DFT results

r2SCAN gives tetragonal CaMnPd₆ [P4/mmm] a net spin moment of 0.0 Bohr magnetons per atom.
r2SCAN+rVV10 predicts that monoclinic K₂Au₂NpTe₄ [C2/m] has a net spin moment of 0.4 Bohr magnetons per atom.
r2SCAN+U gives monoclinic TlCuOsO₅ [C2/c] a net spin moment of 0.0 Bohr magnetons per atom.
r2SCAN gives triclinic NbVCo₃ [P-1] a net spin moment of 0.0 Bohr magnetons per atom.
r2SCAN+rVV10 predicts that monoclinic K₃BiNp₂Se₆ [C2/m] has a net spin moment of 0.0 Bohr magnetons per atom.
r2SCAN+rVV10 gives monoclinic K(O₂)F₂ [C2/m] a net spin moment of 0.0 Bohr magnetons per atom.
r2SCAN gives monoclinic K₄Os₂O₉ [C2] a net spin moment of 0.0 Bohr magnetons per atom.
r2SCAN+U predicts that triclinic Ag₇V₁₈O₄₈ [P1] has a net spin moment of 0.0 Bohr magnetons per atom.
r2SCAN gives triclinic FeMo₃S₄ [P-1] a net spin moment of 0.0 Bohr magnetons per atom.
r2SCAN gives tetragonal Eu₂SbH [P4/nmm] a net spin moment of 3.5 Bohr magnetons per atom.
r2SCAN predicts that orthorhombic PuZn₃P₃ [Cmcm] has a net spin moment of 0.0 Bohr magnetons per atom.
r2SCAN+U gives orthorhombic CuCoPu₂O₈ [Cmmm] a net spin moment of 0.0 Bohr magnetons per atom.
r2SCAN predicts that Li2NpZr2S6 [C2/m] has a net spin moment of 0.0 Bohr magnetons per atom.
r2SCAN+rVV10 predicts that Na2Mn2USe6 [C2/m] has a net spin moment of 0.9 Bohr magnetons per atom.
r2SCAN+rVV10 gives monoclinic SnNbCl₆ [C2/m] a net spin moment of 0.1 Bohr magnetons per atom.
r2SCAN predicts that tetragonal Co₄CuGa₅ [P4/mmm] has a net spin moment of 0.0 Bohr magnetons per atom.